DFT results

ωB97X-D3(BJ) gives the gas-phase oxidative addition Rh(C2H4)(acac) + N2H4 → Rh(C2H4)(acac)(NH2)2 (acac: acetylacetonate) a Hirshfeld partial charge on the Rh atom of the first reactant of 0.33 e, a length of the N-N bond of the second reactant that undergoes reaction of 1.42 Å, a Mayer bond order of the reacting N–N bond in the second reactant of 1.08 and a N Hirshfeld charge (reaction site, second reactant) of -0.23 e.
ωB97X-D3(BJ) predicts that the gas-phase oxidative addition Rh(hfac)(CO)2 + SiH2Cl2 → Rh(SiH2Cl)(hfac)Cl(CO)2, hfac = 1,1,1,5,5,5-hexafluoropentane-2,4-dionate (hfac: hexafluoroacetylacetonate) has a Hirshfeld partial charge on the Rh atom of the first reactant of 0.25 e, a d(Si–Cl) of the reacting bond in the second reactant of 2.04 Å, a Si-Cl Mayer BO (reacting bond, reactant 2) of 1.18 and a Hirshfeld charge of the silicon atom in the second reactant of 0.35 e.